Simulation summary

r²SCAN+rVV10 on rescaled r²SCAN geometries run on Rh (space group Fm-3m), Cl trapped at a vacancy, Cl next to 12 Rh, including the vacancy's formation, Cl taken from HCl with release of H2 (remark: not checked against measurements) finished: solution energy without ZPE correction = 3.60 eV, ΔE_sol (with r2SCAN ZPE correction) = 3.58 eV
LAK on r²SCAN geometries run on amorphous oxide with a metal composition of In:Ga:Zn = 5:1:3, Zn atom (bonded to 4 O; 3.37 Å from the defect) at interstitial H (charge -1; as a hydroxyl; nearest metals Ga at 2.4 Å, Ga at 2.5 Å, In at 2.6 Å, Zn at 3.0 Å and In at 3.1 Å) (remark: such values missed their lab check; a learned potential made the glass; it may ionize in a larger cell; metals trap two of the electrons, and in HSE06 such forms are almost never as stable as charge +1; includes a lasting rearrangement of the glass) finished: ⁶⁷Zn quadrupolar coupling constant C_Q = 15.5 MHz
transition-state theory on HSE06-D3(BJ)//r²SCAN+rVV10 run on H-terminated GaN(0001), reaction GeH4(g) + H* → GeH3* + H2(g) (exchange with a surface group; the molecule's H atom bonds to the surface group's H atom, and the rest of the molecule stays on the surface) at a surface Ga atom, 0.75 ML H coverage, 1.05 nm² surface cell (remark: not checked against measurements) finished: log₁₀ of the rate of crossing the barrier from the gas, per free site, in s⁻¹, at p = 1 Torr and T = 700 °C = 0.0, log₁₀ of the rate of crossing the barrier from the gas, per free site, in s⁻¹, at p = 1 Torr and T = 900 °C = 0.7, log₁₀ of the rate of crossing the barrier from the gas, per free site, in s⁻¹, at p = 1 Torr and T = 1100 °C = 1.3, lg(k/s⁻¹), adsorbed state → TS, at 700 °C = 5.2, lg(k/s⁻¹), adsorbed state → TS, at 900 °C = 6.5, lg(k/s⁻¹), adsorbed state → TS, at 1100 °C = 7.4
HSE06 on r²SCAN geometries run on amorphous InGaZnO4 with a low mass density of 4.75 g cm⁻³, In atom (bonded to 5 O at 2.11 to 2.24 Å), quenched, defect-free, sample ID 8 (remark: such values missed their lab check, which had only other elements; a learned potential made the glass) finished: C_Q (e²qQ/h) of ¹¹⁵In = 216 MHz
r²SCAN with HSE06 band edges run on Al3YN4 (space group Cm), Co replacing Y (CoY), alloy with ordered site occupancies, growth conditions best suited to forming the defect, μ_Co − μ_Co(elemental) = 0 eV, μ_Y − μ_Y(elemental) = -2.89 eV (remark: the host itself is unstable; the chemical potentials are unsure; not checked against measurements) finished: E_f(q = +2, E_F = E_VBM) = -1.72 eV, E_f(q = +1, E_F = E_VBM) = -1.16 eV, E_f(q = 0, E_F = E_VBM) = -0.11 eV, E_f(q = -1, E_F = E_VBM) = 2.22 eV, E_f(q = -2, E_F = E_VBM) = 6.65 eV, E_form (E_F at midgap) = -0.11 eV
one-shot HSE06 on r²SCAN+rVV10 orbitals and geometries run on a free-standing (110) film of 4 cation layers cut from tetragonal (P42/nmc) ZrO2, indexed on a 3.6 × 3.6 × 5.2 Å cell, with 2 H2O taken up on each face per 26 Å² cell (remark: not checked against measurements; sensitive to the arrangement of H; the k-mesh can miss a band edge) finished: E_vac − E_CBM(bulk) averaged over both faces = 0.91 eV
r²SCAN run on gallium(III) arsenide, Be–H defect pair (Be(Ga)–H(i)), charge 0, C3v symmetry, atom: the defect's H, with 1 As and 1 Be as neighbours finished: ω_E (stiffest axis, all other atoms clamped) = 2090 1/cm, Einstein wavenumber along the intermediate principal axis (all other atoms fixed) = 367 1/cm, single-atom vibrational frequency in the softest direction with all other atoms frozen = 364 1/cm
rev-vdW-DF2 run on Ga adatom on a free-standing 1H-TaS2 monolayer with a V_S2 column vacancy (top and bottom S of the same column missing), at its adsorption site finished: Bader effective charge of Ga, positive for electron loss = 0.42 e, Hirshfeld magnetic moment of Ga = 0.00 Bohr magnetons, net spin moment = 0 Bohr magnetons, minimum Ga–Ta distance = 2.79 angstrom
transition-state theory on r²SCAN+rVV10 run on isolated C atom on unsupported monolayer WS2 (1H phase) with one upper-surface S vacancy (remark: not checked against measurements; bonds of the sheet break open; only between two bound sites, not for getting free; rough, by a factor of ten or more; no tunnelling) finished: log10 of the rate of crossing the barrier through the sheet in s⁻¹ (from where it lands from above, 25 °C) = -74.8, log10 of the prefactor for crossing the barrier through the sheet in s⁻¹ (from where it lands from above, 25 °C) = 13.1, log10 of the rate of crossing the barrier through the sheet in s⁻¹ (from where it lands from above, 400 °C) = -25.8, log10 of the prefactor for crossing the barrier through the sheet in s⁻¹ (from where it lands from above, 400 °C) = 13.1
ωB97X-D3(BJ) run on gas-phase oxidative addition Rh(EtCp) + H2 → RhH2(EtCp) finished: H···H separation in the product (cleaved bond) = 1.84 angstrom, Mayer bond index of the former H–H bond in the product = 0.04, new Rh–H bond length in the product = 1.56 angstrom, Mayer's bond order for the new rhodium-hydrogen bond in the reaction product = 0.89, Hirshfeld atomic charge q(Rh) in the product = 0.24 e
ωB97M-V//ωB97X-D3(BJ) run on reactant-side complex (gas-phase protolysis, CoCl2 + N2H4 → Co(NH2NH)Cl + HCl), spin quartet (remark: not checked against measurements) finished: enthalpy minus the summed enthalpies of the isolated reactants, all at 298 K = -120.9 kJ/mol
HSE06 ΔSCF on r²SCAN+rVV10 geometries run on bare Si(100), with buckled dimers (p(2×2)), surface Si atom (bonded to 3 Si, and to Ta of the adsorbate; 0.2 Å below the adsorbate-free surface's top heavy atom) beside reacted Ta(NMe2)5 (split into C6H18N3Ta (on Si) and 2 × C2H6N (on Si)), coverage 0.85 per nm² (remark: its lab check passed, but had no case like this; other products may be lower) finished: Si 2p3/2 XPS binding energy referred to the vacuum level of the surface before adsorption and calibrated to a single measured peak = 104.37 eV, XPS chemical shift of Si 2p3/2 from the substrate component = 0.08 eV
r²SCAN+rVV10 run on polar orthorhombic ZrO2 with Ge substituting for 6.25% of the cations, (001) epitaxial film, biaxial strain of +1%, alloy modelled by one Zr30Ge2O64 SQS, spatially uniform switching by oxygen transit through the metal planes, via Pbcm finished: average anion displacement during polarization switching, measured against the cations = 0.824 angstrom, effective charge per anion over the polarisation reversal path = -2.05 e
RPBE//rev-vdW-DF2 run on elementary step cyclo[C(CH2)CHCHCHCHCH]* + O* -> cyclo[C(CH)CHCHCHCHCH]* + OH* on the Mo(110) surface (remark: not checked against measurements) finished: ΔE_r (each adsorbed species calculated separately) = 1.05 eV
r²SCAN+rVV10 run on amorphous TiO2 with 4.1×10¹⁴ OH/cm², reaction O-H* + Ru(tmm)(CO)3 → O-Ru(CO)3(tmm·H)* (Ru(tmm)(CO)3 = tricarbonyl(trimethylenemethane)ruthenium) at a full inhibitor layer of acetylacetone (enol) (bound by Hacac + OH* → C5H7O2* + H2O; 2.0 per nm²), less one molecule per cell,, in-plane cell area 1.46 nm² (remark: one patch of a glass that a learned potential made) finished: TS bond length of the reacting H–C pair = 1.26 angstrom, TS bond length of the reacting Ru–O pair = 3.23 angstrom, TS bond length of the reacting O–H pair = 1.55 angstrom, TS bond length of the reacting Ru–C pair = 2.42 angstrom
r²SCAN+rVV10 run on tetragonal (P42/nmc) phase of ZrO2 doped with Lu on 18.8% of cation sites, with 4.69% of the O sites vacant for charge compensation, zero external stress, random alloy modelled by one Zr26Lu6O61 SQS (remark: nearer to cubic than to tetragonal) finished: unit-cell volume per cation site = 33.68 Å^3
transition-state theory on r²SCAN+rVV10 run on bare Ru(0001) surface, reaction HfCl4 → HfCl3* + Cl* at a full inhibitor layer of HCOOH (bound by HCOOH → CHO2* + ½ H2; 7.6 per nm²), at a gas pressure of 10 Pa, in a 1.57 nm² simulation cell (remark: not checked against measurements; from a constrained structure, not a true saddle; the inhibitors move aside, over an unknown barrier; the product can fall back, so it assumes a further step that takes 1 s; with estimated vibrations) finished: common logarithm of the net per-site reaction rate in s⁻¹ at 150 °C, competition from other reactions ignored = -8.4, common logarithm of the net per-site reaction rate in s⁻¹ at 250 °C, competition from other reactions ignored = -9.2, common logarithm of the net per-site reaction rate in s⁻¹ at 350 °C, competition from other reactions ignored = -9.8
HISS run on three-coordinated Si defect (2 × N, 1 × O neighbors) near the interface of Si(001) with Si2N2O, 3.5 Å deep in a-Si2N2O, measured from interface 1 (remark: one site in one model; the same calculation in HSE06 missed its lab check) finished: Hubbard U of the defect level, U_eff, with q = 0 as the middle charge state = 2.04 eV
rev-vdW-DF2 with HSE06 band edges run on h-BN (space group P63/mmc), Ba on B's site, with the pure elements as reservoirs (remark: not converged with the cell's size; not checked against measurements) finished: E_form (E_F at midgap) = 6.12 eV, thermodynamically stable charge state at E_F = E_VBM + E_g/2 = -1 e
PBEsol on r²SCAN geometries run on tantalum disilicide (space group P6_222), Nb substituting for Ta at the (0001) stacking fault, 1/6[2-1-10] translation across the fault plane (remark: not checked against measurements) finished: E_seg at the site nearest the fault plane, negative for binding = -0.004 eV
scalar-relativistic r²SCAN run on an isolated pair of neutral Te and Tl atoms, lowest electronic state found, spin-unrestricted finished: ⟨S²⟩ at 1.5 Å = 0.75, ⟨S²⟩ at 1.6 Å = 0.76, ⟨S²⟩ at 1.8 Å = 0.76, ⟨S²⟩ at 2 Å = 0.76, ⟨S²⟩ at 2.2 Å = 0.76, ⟨S²⟩ at 2.4 Å = 0.76
r²SCAN+rVV10 run on Ge(100) 2×1 with both atoms of every dimer bearing one Cl, etch step Cl2(g) → Cl (on its neighbour Ge) + Cl (on the site's own Ge), with the surface's Ge-Ge (the named bond) parted (the first reaction of Cl2 near the Ge-Ge back bond of (*Ge)2GeCl2; once the site has reacted with 1 Cl2), 1.28 nm² slab cell (remark: this method missed its lab check on barriers; another bond may react more easily; includes the strain of a crowded layer) finished: reaction barrier with respect to the adsorbed reactant = 0.41 eV, transition state energy with respect to the separated reactants = 0.19 eV, activation energy of the reverse reaction = 2.44 eV, E_a,overall (largest rise from any state to a later one) = 0.41 eV
rev-vdW-DF2 + harmonic transition-state theory run on S out-diffusion at the Al(111) surface, initial state: most stable subsurface site down to 2.15 Å, final state: most stable surface site, 2.0 S atoms nm⁻² (remark: not checked against measurements; a host atom moved far off its site) finished: rate constant at 200 °C expressed as log₁₀(k/s⁻¹) = 11.9, rate constant at 300 °C expressed as log₁₀(k/s⁻¹) = 12.1, rate constant at 400 °C expressed as log₁₀(k/s⁻¹) = 12.3
PBEsol on r²SCAN+rVV10 geometries run on wurtzite-phase Al0.67Sc0.33N(0001) layer between two aluminum (111) contacts held at the same potential, 8 cation planes thick, ordered alloy with zigzag chains of the rarer cation, fcc Al strained to fit the film, abrupt single-domain model, with 1/3 N removed and 1/3 O added for each outermost cation at its top interface, polarized away from the top interface (remark: not checked against measurements) finished: through-thickness electric field in the film (positive along P, negative against it) = 1.3 MV/cm
r²SCAN+rVV10 run on adsorbed CHF3 on clean TiN(100), molecular adsorption, coverage 0.86 nm⁻² (remark: the program warned about an electronic state) finished: closest bonding distance of adsorbate F to surface Ti = 2.63 angstrom, largest-magnitude change in C-F bond length on adsorption (signed) = 0.014 angstrom, largest-magnitude change in C-H bond length on adsorption (signed) = -0.002 angstrom
PBE0-D3(BJ) run on gas-phase reaction Ti2I8 → 2 TiI4 (remark: not checked against measurements) finished: reaction enthalpy for dissociation at 298 K = 24.1 kJ/mol, reaction entropy at 298 K and 1 bar = 148 J/(mol K)
r²SCAN run on an O vacancy holding one H in amorphous Ga-Zn oxide (Ga:Zn = 5:1), 24 sampled sites that can trap electrons, Fermi level at the conduction band minimum (remark: a learned potential made the glass; not checked against measurements) finished: percentage of sites favoring the +1 charge state energetically = 83 %, percentage of sites favoring the -1 charge state energetically = 17 %
binary-encounter-Bethe (BEB) theory on Hartree-Fock orbitals with an ωB97M-V threshold run on gaseous VO(OH)2, name: dihydroxooxovanadium (remark: not checked against measurements; its ionization threshold is unsure; Hartree-Fock's electronic state may differ from DFT's) finished: total ionization cross section at an incident electron energy of 70 eV = 7.67 Å², total ionization cross section at an incident electron energy of 100 eV = 7.97 Å², total ionization cross section at an incident electron energy of 200 eV = 7.02 Å², total ionization cross section at an incident electron energy of 500 eV = 4.50 Å², total ionization cross section at an incident electron energy of 1000 eV = 2.83 Å²
rev-vdW-DF2 run on CH3CHC* dissociation into CH2CHC* and H* on the Si-terminated C49-TiSi2(021) surface (a < c < b) (remark: this method missed its lab check) finished: reaction barrier measured from the adsorbed reactant = 0.93 eV
transition-state theory on rev-vdW-DF2//r²SCAN+rVV10 (no better than guessing on published processes) run on bare Ru(0001) versus amorphous Si3N4 with 4.3 NH2 and 4.3 NH per nm², initial uptake of bis(ethylcyclopentadienyl)ruthenium after the inhibitor diethyl sulfide (100 Pa; a full layer wherever it stays), precursor supplied at 10 Pa (remark: this method missed its lab check on sticking probabilities; first steps on ideal surfaces, not a film's selectivity; one patch of a glass that a learned potential made; the slab has a lower form; this approach missed its lab check on selectivity; uptake on Ru(0001) is rough; uptake on Si3N4 is rough) finished: log10(R_Ru(0001)/R_Si3N4) for uptake at 150 °C = 11.2, log10(R_Ru(0001)/R_Si3N4) for uptake at 250 °C = 9.1, log10(R_Ru(0001)/R_Si3N4) for uptake at 350 °C = 7.6
HSE run on alpha-quartz germania (space group P3_121), Ta at an interstitial site (Ta(i)) (remark: a lower state may be missing; spin-orbit coupling matters here, and is left out; less sure for a partly filled d or f shell; an unsure finite-size correction; a charge may not be stable; the host's gap may be too narrow; the guest may have taken a host atom's site; this method missed its lab check) finished: (+5/+4) transition level above the valence band = 1.07 eV, (+5/+4) transition level below the conduction band = 4.78 eV
r²SCAN+rVV10 run on hydroxylated α-quartz SiO2(0001) surface with a geminal silanol density of 9.7 OH/nm², etch step (*O)2SiF2 + HF(g) + HF(g) → (*O)SiF3 + *OH + HF(g) (HF breaking the Si-O back bond, with a second HF as the proton's relay), 1.44 nm² slab cell (remark: the saddle covers only a later part of the step) finished: lower limit of the imaginary vibrational frequency at the transition state = 57 1/cm